a mean-field microkinetic model on RPBE//rev-vdW-DF2 (worse than guessing on published processes) run on thermal ALD of Ru on Ru(10-15) from Ru(acac)3, then O2, doses: 10 Pa for 2 s then 100 Pa for 10 s, with 5 s purges, acac: acetylacetonate (remark: this model missed its lab check; every site acts as a step edge in the model; the precursor already loosens a ligand as it lands; the model has no sink for the precursor's carbon, so any that stays limits growth; saturation is unsure, as dense layers rebuild the surface; self-limited growth) finished: net Ru growth per cycle (200 °C) = 1.3 atoms/nm²